Computed values

- SrMg5Cu2 (space group Immm): r²SCAN ε2^inter(3 eV) 5.1, ε2^inter(5 eV) 1.8
- ScPdSi2 (space group Cmcm): r²SCAN ε2^inter(0.5 eV) 30, ε2^inter(0.75 eV) 23, ε2^inter(1 eV) 24, ε2^inter(1.25 eV) 26, ε2^inter(1.5 eV) 21, ε2^inter(2 eV) 16
- Ba2Sr6PdAu (space group Fm-3m): r²SCAN mean imaginary dielectric constant ε₂ due to interband transitions at wavelengths of 800 to 2500 nm 27
- Sr2LaFe3O9 (space group P-3m1): r2SCAN+U rate of change of the band gap with pressure 4.7 meV/GPa, calculated ∂Eg/∂(ln V) -0.81 eV, calculated slope of the minimum direct gap vs. ln(V/V0) -0.33 eV, d ln μ/d ln V of the magnetic moment μ 0.22, bulk modulus 172 GPa
- Mg3TiCo2 (space group Fd-3m): r2SCAN+SOC Co orbital moment for magnetization along the a axis 0.056 Bohr magnetons
- RbK2DyV2O8 (space group P-3m1): r²SCAN V/N 16.6 Å³ per atom
- NiCu6Au (space group P4/mmm): r²SCAN Drude plasma energy ħΩ_p 6.07 eV, root-mean-square Fermi velocity 7.99 ×10⁵ m/s, product of resistivity and mean free path 11.1 ×10⁻¹⁶ Ω m², minimum plasma frequency 5.98 eV, maximum plasma energy ħω_p 6.11 eV, ρ × λ (best axis) 11.0 ×10⁻¹⁶ Ω m²
- BaCoTaO5 (space group C2/c): r2SCAN+U magnitude of e²qQ/h at the Co site 147 MHz, max. NQR freq. (Co) 30.2 MHz, EFG tensor eigenvalue Vzz for Ta 16.8 ×10²¹ V/m², (Vxx − Vyy)/Vzz at the Ta site 0.85, magnitude of e²qQ/h at the Ta site 1289 MHz, max. NQR freq. (Ta) 255 MHz